[RPBE on r2SCAN geometries] Hf (P6_3/mmc), Mn interstitial migration (remark: the same calculation in r2SCAN missed its lab check): maximum saddle-point energy along the path, referenced to the guest atom on a substitutional site = 1.57 eV
[r2SCAN+rVV10] 2×1-reconstructed clean Si(001) surface at +3.0% biaxial in-plane strain, neutral N atom on Si's site, surface cell area 2.51 nm² (remark: a bare dimer is flat rather than buckled in some state; includes a rearrangement of the surface; on this stretched face a flat dimer may be lower): mean N–host bond distance at a third-layer site beneath a dimer row = 1.96 Å, d_avg of the N–host bonds with N in atomic layer 6 = 2.05 Å
[r2SCAN on HSE06 geometries] bixbyite In2O3 (Ia-3), Ga on In's site next to Zn on In's site, charge 0, spin 1/2, on the In site with 6 O at a mean 2.18 Å and the In site with 6 O at a mean 2.19 Å, about C1 symmetry, nucleus: In with 6 O at 2.13 to 2.31 Å, 2.31 Å from the atom with the most spin (remark: a lower, rearranged state exists; the isotropic part lacks core polarization): isotropic hyperfine coupling constant a_iso for ¹¹⁵In = -48.6 MHz, axial component of the ¹¹⁵In hyperfine tensor, (A∥ − a_iso)/2 = -2.36 MHz
[optB88-vdW//rev-vdW-DF2] decomposition of adsorbed RuCl(CO)2 to adsorbed RuCl(CO) and adsorbed CO on Al/Ru-terminated RuAl(110) (remark: the same calculation in rev-vdW-DF2 missed its lab check): barrier height from the adsorbed reactant to the transition state = 0.15 eV
[HSE06-D3(BJ)//r2SCAN+rVV10] (001) surface of monoclinic HfO2, hydroxylated with 7.6 bridging OH per nm², reaction O-H* + (O)2Zr(C5H5)(NMe2)* → (O)3Zr(C5H5)* + HNMe2 (later ligand exchange; following O-H* + ZrCp(NMe2)3 → O-Zr(C5H5)(NMe2)2* + HNMe2 and then O-H* + O-Zr(C5H5)(NMe2)2* → (O)2Zr(C5H5)(NMe2)* + HNMe2; the grafted Zr is bonded to three O of the surface), 1.06 nm² surface cell (remark: r2SCAN+rVV10 missed its lab check on barriers; a higher saddle may lie on the way): energy barrier = 0.95 eV, reverse activation energy relative to the adsorbed products = 0.35 eV
[r2SCAN ΔSCF] amorphous In-Ga-Zn oxide (In:Ga:Zn = 2:3:1), O atom (of a hydroxyl; neighbours In at 2.29 Å (which has 6 O), In at 2.38 Å (5 O), In at 2.41 Å (6 O); H at 0.983 Å; 0.98 Å from the defect) at interstitial H (charge -1; as a hydroxyl; nearest metals Ga at 2.3 Å, In at 2.8 Å, In at 2.8 Å, In at 2.9 Å and Ga at 2.9 Å) (remark: a learned potential made the glass; metals trap two of the electrons, and in HSE06 such forms are almost never as stable as charge +1; includes a lasting rearrangement of the glass; without the cell's charged background, about 0.2 eV higher per unit of positive charge): core-electron binding energy shift ΔCEBE of O 1s from the O mean in the defect-free film = 0.73 eV
[harmonic transition-state theory on r2SCAN+rVV10//rev-vdW-DF2] the reaction HCOOH* → HCOO* + H* on Rh(211) precovered with 1.7 hfac per nm², 1.78 nm² cell, hfac: hexafluoroacetylacetonate (remark: the same calculation in rev-vdW-DF2 missed its lab check on clean surfaces' barriers; the layer has a lower arrangement that the search missed; the search may have missed a lower arrangement of the layer; the slab's lower magnetic state isn't used): log10 of the rate constant of the forward reaction in s⁻¹ at 200 °C = 9.5, log10 of the rate constant of the forward reaction in s⁻¹ at 300 °C = 10.1, log10 of the rate constant of the forward reaction in s⁻¹ at 400 °C = 10.6, log₁₀(k_−1/s⁻¹), reverse step, per site with θ = 1 for each reacting adsorbate, T = 300 °C = 2.7
[PBEsol + spin-orbit coupling + Landauer transport] Ta at the Σ3 (112)[1-10] symmetric tilt grain boundary (coherent twin) in bcc W, substituting for W, 8.13 solute atoms per nm² (remark: the same calculation in r2SCAN missed its lab check on pure metals' clean boundaries; the solute hardly binds there; the solute's site lies off the boundary plane; may not be converged): change in specific resistance relative to the clean grain boundary = 0.3 fΩ m², RA = 1.49 fΩ m², mean electron reflectivity = 53.8 %, G/A (Landauer) = 0.3611 ×10¹⁵ S/m²
[HSE06] 4H-SiC, Cl–H complex (Cl(C)–H(i)), cubic-like C lattice site (k), N↑ − N↓ = 1 at charge +1 and 0 at charge 0 (moments in μB), local-minimum but not lowest-energy structure at charge 0 (remark: depends on the cell's size; such barriers missed their lab check, and real ones can be far lower): Eb,n (classical, CC diagram, q = +1 before capture) = 0.02 eV, Marcus barrier height for electron trapping at the defect with charge +1 = 0.00 eV
[PBEsol] Pd_6 cluster on the clean ZrN(100) surface, lowest total energy among the structures sampled, no cluster-surface reaction (remark: the same calculation in r2SCAN+rVV10 missed its lab check): average adatom–adatom binding energy per atom of the cluster, isolated-adatom reference (positive = attractive) = 0.63 eV, binding energy of one atom to the rest of the adsorbed cluster, relative to an isolated adatom (positive if bound) = 0.47 eV, per-atom energy with the bulk metal as zero = 0.48 eV, average binding energy per atom of the supported cluster, free-atom reference (positive = bound) = 3.96 eV, energy required to break up into separate 4- and 2-atom clusters on the surface = 0.85 eV, energy required to break up into separate 3- and 3-atom clusters on the surface = 1.35 eV
[LDA] Er-substituted SrHfO3 perovskite (2 Er replacing Hf, 1 O vacancy, 8-f.u. cell), Pm-symmetry configuration, lowest in energy of those found, stress σ = 0, pseudocubic directions with c ≥ b ≥ a (remark: the same calculation in PBEsol on the r2SCAN+rVV10 structure missed its lab check): electronic dielectric constant along a = 4.38, electronic dielectric constant ε∞ along b = 4.34, optical-frequency dielectric constant for E ∥ c = 4.33
[optB88-vdW//rev-vdW-DF2] conversion of surface-bound CH3CH2I to surface-bound C2H5 and one I adatom on Ir(111) with acac preadsorbed at an areal density of 3.1 nm⁻², 1.61 nm² cell, acac: acetylacetonate (remark: the same calculation in rev-vdW-DF2 missed its lab check on clean surfaces' barriers; the layer has a lower arrangement that the search missed; the layer rearranges into a higher form than its reference, and a lower one may exist; the search may have missed a lower arrangement of the layer; it binds differently on the clean surface; the clean surface's cell may differ in width; further bonds break past the saddle): transition-state energy relative to that on the clean surface, both referenced to the gas phase = 1.54 eV